Calculated properties

Compound  Symmetry  Case  Functional  Result
HfZr2S3Se3  P3m1, no. 156  -  LDA  calculated band gap 0.50 eV
Pb2InVO6  Pmm2  -  rev-vdW-DF2  lattice constant a 3.785 Å; lattice constant b 7.612 Å; lattice constant c 5.104 Å; density 7.635 g/cm³; mean distance to the nearest neighbour 1.980 Å
Cu2ScGaO4  P-3m1, no. 164  -  PBE0  calculated smallest direct gap 4.098 eV
CuO  Cmce  -  r²SCAN+rVV10  density of states within about 0.2 eV of the Fermi level 0.644 states/eV per atom
NaLiPdH4  I-4m2, no. 119  -  PET-OMAD-S (machine-learned potential)  shear modulus (Hill average) 11.14 GPa; Young's modulus (Hill average) 29.36 GPa; elastic constant C11 54.91 GPa; elastic constant C12 19.62 GPa; elastic constant C13 10.60 GPa; elastic constant C33 51.11 GPa
Sc2GeSiO7  Cm, no. 8  +2.4% isotropic strain within the (010) plane  PET-OMAD-S (machine-learned potential)  energy relative to the unstrained cell 9.379 meV/atom; mean in-plane stress, positive in tension 5.324 GPa
MnCoPd3Ni3  P-4m2, no. 115  +3% isotropic strain within the (100) plane  PBE  density of states within about 0.2 eV of the Fermi level 1.086 states/eV per atom; spin polarisation near the Fermi level -64.87 %; largest spin moment on one atom 3.565 μB
Li3Ag3F5Br  P3m1  -  PBEsol  density 5.874 g/cm³; mean distance to the nearest neighbour 2.261 Å; lattice constant a 3.085 Å; lattice constant c 17.82 Å; mean distance from the F site to its 6 nearest neighbours 2.242 Å